DFT results

We ran DFT (PBE) on natrite (Na₂CO₃) and found that its mean distance from Na to its 6 nearest neighbours is 2.505 Å.